formula; space group; functional; result
YRh2GeSi; P4/nmm; DFT-r2SCAN; "nearest neighbours (Rh–Si) 2.33 Å; nearest neighbours (Rh–Ge) 2.47 Å; nearest neighbours (Y–Rh) 3.12 Å"
YAu3 intermetallic; Pm-3n; DFT-r2SCAN; "nearest neighbours (Au–Au) 2.71 Å; nearest neighbours (Y–Au) 3.03 Å"
ScCoPtAl intermetallic; F-43m; DFT-r2SCAN; "nearest neighbours (Co–Al) 2.68 Å; nearest neighbours (Sc–Co) 2.68 Å; nearest neighbours (Sc–Pt) 2.68 Å"
NH4CuWSe4; P1; r2SCAN+rVV10; "nearest neighbours (N–H) 1.02 Å; nearest neighbours (W–Se) 2.33 Å; nearest neighbours (Cu–Se) 2.40 Å"
manganese gold indium telluride MnAuInTe3; Pnma; r2SCAN+rVV10; "nearest neighbours (Au–Te) 2.62 Å; nearest neighbours (Mn–Te) 2.75 Å; nearest neighbours (Au–In) 2.81 Å"
RbAs2S4; P-1; r2SCAN+rVV10; "nearest neighbours (S–S) 2.10 Å; nearest neighbours (As–S) 2.23 Å; nearest neighbours (Rb–S) 3.28 Å"
Ba2InGeTe5; Cmc21; r2SCAN+rVV10; "nearest neighbours (Ge–Te) 2.66 Å; nearest neighbours (In–Te) 2.77 Å; nearest neighbours (Ba–Te) 3.46 Å"
Na2ScIrO6; I4/m; DFT-r2SCAN; "nearest neighbours (Ir–O) 1.88 Å; nearest neighbours (Sc–O) 2.07 Å; nearest neighbours (Na–O) 2.45 Å"